| crystal | functional | adsorption energy ΔE_O at θ = 1/4 ML [eV] | energy cost of switching the first and second atomic layers with O on the surface [eV per atom] |
|---|---|---|---|
| atomic oxygen on the Fe–Fe–W(110) surface | the mean of r2SCAN and BEEF-vdW | -3.43 | 0.00 |